formula, space group, system, functional, remark, result
amorphous Ga-Zn oxide (Ga:Zn = 1:1), -, "O atom (bonded to 2 Ga and 1 Zn at 1.88 to 1.92 Å), defect-free, quenched sample 6", r2SCAN, such values missed their lab check; a learned potential made the glass, C_Q(¹⁷O) 3.66 MHz; η (EFG) 0.43
"single-layer GaInS2Se with the α-In2Se3 structure, layer sequence S–Ga–Se–In–S from the bottom", -, "relaxed from a polar start, tetrahedral metal below and octahedral metal above", HSE06 on r2SCAN+rVV10 geometries, not checked against measurements; another form is lower than the polar one, valence band edge position EV relative to E_vac above the slab (at 0.17 of the path from Γ to M) -7.110 eV; conduction band minimum at Γ relative to the top vacuum level -5.810 eV
interfacial Mo in the Cu(111)/Ti-TiN(111) coincidence interface (Ti-terminated TiN), -, "on the highest-compression Cu site, 1 solute per 0.66 nm², 4:3 surface-cell ratio, 30° in-plane rotation, TiN under -2.4% and -2.4% strain", r2SCAN, "not checked against measurements; an idealized interface, with no sites tried inside the TiN", E_seg relative to a substitutional site in bulk Cu (negative if bound) -0.22 eV
reaction Ni(acac)2* + H* → Ni(acac)* + Hacac* on Al-terminated Ni2Al3(10-11), -, "Hacac: acetylacetone (enol), acac: acetylacetonate", optB88-vdW//rev-vdW-DF2, this method puts whole depositions too far uphill, ΔEr (each adsorbed species calculated separately) -0.54 eV
interstitial H near the interface of HfO2 on Si(001), -, "0.7 Å into the amorphous HfO2 from interface 1, the upper (001) face of Si against HfO2, bonded to 1 O at charge +1, bonded to 1 Hf + 1 Si at charge -1", HSE06, one site in one model; one charge is only metastable; its depth differs with its charge; this method missed its lab check; includes rebonding, configuration-coordinate difference ΔQ between the +1 and -1 charge states 9.7 amu^½ Å
HfZrO4, Pc, "La on Hf's site next to Y on Zr's site, polar orthorhombic phase, Hf and Zr in alternate (001) planes, charge -1, spin 1/2, about C1 symmetry, nucleus: Zr with 7 O at 2.04 to 2.22 Å, 3.19 Å from the atom with the most spin", r2SCAN on HSE06 geometries, this charge is never the stable one; the defect's images may have set the spin's place; the isotropic part lacks core polarization; in a test radical the isotropic part was over 25% off the all-electron value, ⁹¹Zr dipolar hyperfine term T (A∥ = a_iso + 2T) -0.35 MHz
α-cristobalite SiO2(101) surface with 4.9 single silanol groups per nm², -, "loss peak (mostly the antisymmetric Si-O stretch of O bonded to two Si) in the infrared difference spectrum (after less before, reacting groups only, field normal to the surface, 20 cm-1 line width) of the step O-SiMe3* + AlCl3 → O-AlCl2* + SiMe3Cl (earlier: SiMe3(NMe2) binds at O-H and loses NMe2 as HNMe2), A_cell = 1.6 nm²", r2SCAN+rVV10, not checked against measurements; the product may have lower forms, "integrated IR intensity of a single line as high as the loss peak, per cell 410 km/mol"
Ru2Al3, I4/mmm, "bound P–vacancy pair, with the vacancy on the Al site,, minimum-energy Al position, P coordination: 5 Ru + 5 Al", r2SCAN, -, P Bader charge -0.68 e; phosphorus atomic volume V from Bader partitioning 14.9 Å3
pristine Mo(110), -, "band of the antisymmetric C-H stretch of CH3 bonded to Mo and Si (2 modes per cell) at the reacting site after the step SiMe3(NMe2) → SiMe3* + NMe2*, A_cell = 1.1 nm²", rev-vdW-DF2, not checked against measurements; the product may have lower forms, IR intensity per cell from the dynamic dipole normal to the surface 0.0 km/mol
3C-carborundum, -, "Fe incorporated on the Si sublattice, 3C polytype, charge +1, spin 1/2, about D2d symmetry, nucleus: Fe with 4 C at 1.89 to 1.90 Å, part of the defect and with the most spin", r2SCAN on HSE06 geometries, "transition-metal guests' couplings missed their lab check; the ground state is unsure; may be spin-contaminated; the orbital term is left out, and may be large", isotropic ⁵⁷Fe hyperfine coupling constant A_iso -2.42 MHz; ⁵⁷Fe dipolar hyperfine parameter A_dip (A∥ = A_iso + 2A_dip) 17.8 MHz
SnF4(001), -, "top Sn atom (originally bonded to 6 F) carrying 1 en (en = ethylenediamine), 1.65 nm² cell", r2SCAN+rVV10, -, QTAIM charge of the Sn atom 2.68 e; net Bader charge of all ligands 0.48 e; outward displacement of the Sn atom 0.29 Å; d_min(Sn–surface) 2.05 Å; no. of Sn-surface bonds left 4
monoclinic gallium sesquioxide, -, "Ca–F defect pair (Ca_{Ga}–F_{O}), q = 0, sites: O (3 Ga at 1.84–1.94 Å) and Ga (6 O at 1.94–2.07 Å)", r2SCAN, "such values missed their lab check, which had only other elements", Ga 2p binding energy shift relative to defect-free bulk in the initial-state approximation (single atom 2.5 Å from the defect centre) 0.37 eV; Ga 2p binding energy shift relative to defect-free bulk in the initial-state approximation (single atom 2.6 Å from the defect centre) 0.70 eV
gaseous TeMe(OtBu), -, name: (tert-butoxo)(methyl)tellurium, ωB97M-V without VV10//ωB97X-D3(BJ), -, μ 1.50 D
uncoated hexagonal La2O3 (0001), -, "ordered monolayer of the sulfonic acid C18H38O3S (R-SO3H → RSO3* + H*, R = octadecyl, H* on a surface anion), 4.99 molecules per square nanometre, with 2 in the computational cell", rev-vdW-DF2, includes a rearrangement of the surface, total number of gauche linkages in the tails 0 per cell; average number of bonds to the surface 4 per molecule; average O(molecule)–La(surface) bond distance 2.83 Å
anatase titanium(IV) oxide, I41/amd, "F–Y defect pair (F_{O}–Y_{Ti}), charge +1, spin 1/2, about C2v symmetry, nucleus: O with 3 Ti at 1.92 to 1.99 Å, 2.69 Å from the atom with the most spin, mean of 4 alike", PBEsol on HSE06 geometries, "a lower, rearranged state exists", "¹⁷O A_iso -7.63 MHz; axial component of the ¹⁷O hyperfine tensor, (A∥ − A_iso)/2 -10.0 MHz; Voronoi atomic spin population ρ 0.063 electrons"
"antipolar orthorhombic (Pbca) Hf0.5Zr0.5O2 doped with 3.12 cat.% Zn, charge-compensated by oxygen vacancies on 1.56% of the O sites", -, "coherent with the (001) plane of the polar phase at +2% biaxial strain, in its own most stable orientation, one SQS supercell (Zr16Hf15ZnO63)", LDA, not checked against measurements, relative energy with respect to the ferroelectric Pca2_1 film -22.4 meV per formula unit
the reaction Ir(EtCp)(chd)* → Ir(EtCp)* + chd* on Ir(111) precovered with 5.0 O per nm², -, "1.61 nm² cell, chd: 1,3-cyclohexadiene", rev-vdW-DF2, "this method missed its lab check on clean surfaces' barriers; an adsorbed state may be short-lived; the path may rise further; only an estimate, as no saddle converged", energy barrier for the surface reaction from the adsorbed initial state 0.07 eV
GaAs(110) (clean surface), -, "etch step (*As)2(*AsF)GaF → the surface without it + GaF(g) (GaF leaving; once the site has reacted with 1 F2), 1.35 nm² slab model", r2SCAN+rVV10, "a structure isn't fully relaxed; it's only for a move to another site; its k-points omit Γ, so the gap may be too wide; the saddle may be that of another motion", "calculated HOMO–LUMO gap of the thin slab at the transition state, including surface states 0.13 eV"
pristine (100) face of MgO, -, "ordered monolayer of the sulfonic acid C4H10O3S (R-SO3H → RSO3* + H*, R = butyl, H* on a surface anion)", r2SCAN+rVV10 on rev-vdW-DF2 geometries, "not checked against measurements; a small difference, which magnifies errors", "ΔE per added molecule (3.25 → 3.79 molecules/nm², ΔE < 0 favorable) -0.2 eV; ΔE per added molecule (3.79 → 4.55 molecules/nm², ΔE < 0 favorable) -3.7 eV"
SiO2 on Si(001) (model 2), -, "Si atom (bonded to 2 O at 1.60 to 1.62 Å, 1 H at 1.69 Å and 1 Si at 2.26 Å; bonded to the added H; 0.4 Å into the amorphous SiO2 from the interface) at interstitial H (charge +1; 0.3 Å into the Si from the interface) in a stack", HSE06 ΔSCF, atoms' shifts narrowly missed their lab check; one small model of the interface; the frozen core made Si's shifts 12% too large in test molecules, Si 2p binding energy shift with respect to the same atom without the defect 1.02 eV
beta-Si3N4, P63/m, "Ti on Si's site next to a vacancy of N, on the N site with 3 Si neighbours at a mean 1.73 Å, net spin 1 μB at charge 0 and 0 μB at charge -1", r2SCAN, "such barriers missed their lab check, and real ones can be far lower", "ΔEb for electron capture, q = 0 (classical, from potential energy curves along the configuration coordinate) 1.20 eV; Marcus barrier for electron capture in charge state 0 1.20 eV; classical barrier for hole capture at charge state -1 (configuration-coordinate diagram) 0.90 eV; Marcus barrier for hole capture in charge state -1 0.71 eV"
rock-salt MgO with 2 Sc in place of Mg and 2 N in place of O in a 16 f.u. cell, -, "lowest arrangement found, stress-free, space group Fmmm, pseudocubic axes a ≤ b ≤ c", LDA, the same calculation in PBEsol on the r2SCAN+rVV10 structure missed its lab check, high-frequency dielectric constant along a 3.52; b-axis optical permittivity 3.71; optical dielectric constant along the c axis 3.71
amorphous Al2O3/bixbyite In2O3(001) heterostructure containing a near-interface C_O center with extra H, -, at a depth of 6.2 Å from interface 1 in bixbyite In2O3, HISS, one site in one model; one charge is only metastable; the passivant doesn't stay bonded at the defect; includes a wider rearrangement of the stack; an unsure charge correction; its depth differs with its charge; the same calculation in HSE06 missed its lab check, +5/+4 transition level above the VBM of bixbyite In2O3 3.60 eV
a-MgSiO3, -, "one He atom, site of lowest insertion energy in one supercell, nearest atom of the unperturbed glass 2.35 Å from its center, tightest contact He–Mg 2.35 Å", r2SCAN on r2SCAN+rVV10 geometries, not checked against measurements; a learned potential made the glass, "solution energy E_sol (gas-phase reference, negative = bound) 0.08 eV"
zinc-blende indium monophosphide, -, "O–Sn defect pair (O_{P}–Sn_{In}), energetically preferred configuration in each charge state", DD-r2SCAN, the pair may not be bound, "V_rel (q = +2, EF = VBM) -7.7 Å3; defect relaxation volume in charge state +2 at EF = E_CBM 20.4 Å3; biaxial strain coefficient of the defect formation energy ((001) plane, tensile positive), lowest value over all orientations, charge state +2, Fermi energy at the valence-band edge 18 meV/%; maximum dE_f/dε over defect orientations for biaxial tensile strain in the (001) plane, q = +2, EF at the VBM 38 meV/%; strain derivative of the defect formation energy for uniaxial stress along [110] (tensile strain positive), charge state +2, EF at the VBM, minimum over defect orientations -19 meV/%; formation energy change per unit tensile strain under [110] uniaxial stress, highest value over orientations, q = +2, EF at the valence band maximum 43 meV/%"
amorphous indium zinc oxide with an atomic In:Zn ratio of 1:5, -, "O atom (bonded to 4 Zn; 2.77 Å from the defect) at an O vacancy (charge 0; the missing O was bonded to 4 Zn; nearest metals Zn at 1.7 Å, Zn at 1.8 Å, Zn at 1.9 Å, Zn at 2.1 Å and Zn at 3.2 Å)", HSE06 on r2SCAN geometries, such values missed their lab check; a learned potential made the glass; it may ionize in a larger cell, C_Q(¹⁷O) -2.14 MHz
wurtzite AlN co-doped with Ga (12.5% of cation sites) and Gd (12.5% of cation sites), -, "fully relaxed, one Al36Ga6Gd6N48 SQS, uniform switching through the layered hexagonal (P6_3/mmc) structure", HSE06 on r2SCAN+rVV10 geometries, 4f levels left out, calculated VBM–CBM gap (at the transition state) 3.37 eV
barium metastannate (BaSnO3), Pm-3m, "mode I cleavage on (100), cubic perovskite, d = 2.07 Å between the separated layers, one face terminated by Ba and O, the other by Sn and O", r2SCAN, may depend on the slab's thickness; on a k-mesh that may miss the band edges, calculated band gap at large rigid separation 0.36 eV
baddeleyite-type hafnium(IV) oxide, -, "Lu–Nb defect pair (Lu_{Hf}–Nb_{Hf}), charge +1, spin 1/2, about C1 symmetry, nucleus: Lu with 7 O at 2.15 to 2.33 Å, part of the defect, 2.33 Å from the atom with the most spin", HSE06, the isotropic part lacks core polarization, isotropic ¹⁷⁵Lu hyperfine coupling a -22.7 MHz; anisotropic ¹⁷⁵Lu hyperfine constant b (A∥ = a + 2b) -0.86 MHz
amorphous Al2O3 surface with F at an areal density of 7.2 atoms/nm², -, "surface Al atom (bonded to F and 3 O; 1.5 Å below the adsorbate-free surface's top heavy atom) beside reacted SiHCl3 (split into Cl2HSi (on O) and Cl (on Al)), adsorbate coverage of 0.90 per nm²", r2SCAN ΔSCF on r2SCAN+rVV10 geometries, "its lab check passed, but had no case like this; one small patch, and a learned potential made the glass; the surface is metastable, as it has a lower form; its calibration, in a metal, may not carry over; other products may be lower", "Al 2p3/2 BE (vs. E_vac of the adsorbate-free surface, one-point calibration to experiment) 81.01 eV"
amorphous oxide with a metal composition of In:Ga:Zn = 5:1:6, -, "O atom (bonded to 3 In and 1 Zn; 3.95 Å from the defect) at interstitial H (charge -1; as a hydroxyl; nearest metals Zn at 2.3 Å, In at 2.5 Å, Ga at 2.8 Å, In at 3.0 Å and Zn at 3.2 Å)", LAK on r2SCAN geometries, "such values missed their lab check; a learned potential made the glass; it may ionize in a larger cell; metals trap two of the electrons, and in HSE06 such forms are almost never as stable as charge +1; includes a lasting rearrangement of the glass", C_Q(¹⁷O) -1.41 MHz
bromellite (beryllium monoxide), -, "F incorporated on the O sublattice, total magnetization (μB): 0 for q = -1, 1 for q = -2", HSE06, one charge is never the lowest (negative U); such values missed their lab check, "Franck–Condon relaxation energy in charge state -1 after a vertical transition from charge state -2 1.94 eV; electron–phonon coupling strength (Huang–Rhys factor) in charge state -1, from the geometry of charge state -2 26; effective phonon frequency ħΩ for charge state -1 in the -1/-2 configuration coordinate diagram 68 meV; effective phonon frequency ħΩ for charge state -2 in the -1/-2 configuration coordinate diagram 63 meV; luminescence band width at 0 K for capture of a hole by the defect with charge -2 0.86 eV"